We ran r2SCAN on V4Mn5Al in P4/mmm and found that its number of 3d electrons per vanadium atom in filled states is 3.9, its vanadium 3d band centre (filled states only, Fermi level at zero) is -1.86 eV, its number of 3d electrons per manganese atom in filled states is 5.8, its manganese 3d band centre (filled states only, Fermi level at zero) is -2.54 eV, its number of 3p electrons per aluminum atom in filled states is 2.7 and its aluminum 3p band centre (filled states only, Fermi level at zero) is -3.57 eV.